hybrid DFT (HSE06) run on rhombohedral Al3B8CeIn4O24 [R-3] (remark: the magnetic order is undecided) finished: maximum local magnetic moment = 0.93 μ_B, μ_0M_s = 0.03 T, energy change from FM to the most stable non-FM ordering = 0.0 meV per magnetic atom
DFT (r2SCAN) run on beta-Li2TiO3 [C2/c], neutral O vacancy, O-rich finished: formation energy = 6.21 eV